Simulation summary

(001)-oriented fluorinated monoclinic HfO₂ with 7.6 bridging F per nm², then modified by 0.9 exchanges per nm² of O for 2 F, recoil ejection of HfF from the surface, kick along the outward normal to the group HfF as a whole, which has 3 Hf-O and 3 Hf-F bonds to the surface and whose Hf lies 1.70 Å below the highest atom, 1.06 nm² cell at 0 K / r2SCAN molecular dynamics (remark: not checked against measurements) / outward kinetic energy left to the HfF4 once it has escaped (estimated after a recoil of 16.59 eV) 3.41 eV / outward kinetic energy left to the HfF4 once it has escaped (estimated after a recoil of 17.77 eV) 4.88 eV / outward kinetic energy left to the HfF4 once it has escaped (estimated after a recoil of 29.61 eV) 17.05 eV